DFT results

crystal  symmetry  system  functional  remark  result
amorphous SnO₂ network  -  one He atom, at one cell's bottleneck, in a ring of 4 Sn and 4 O atoms, centred 1.54 Å from the nearest atom of the undisturbed glass, closest contact He to O 1.95 Å, at the transition state  r²SCAN+rVV10  a learned potential made the glass; bonds of the glass change  QTAIM charge of He -0.04 e; displacement of the most displaced atom of the amorphous host 0.98 Å; glass-network distortion energy ΔE_dist 0.41 eV; residual deformation energy of the host after guest removal 0.04 eV
trigonal Ta₂N  P3̄1m  He bound to the N vacancy, the lowest of the inequivalent N sites, He next to 3 Ta  r²SCAN  -  net Bader charge of helium -0.19 e; He Bader volume 3.7 Å^3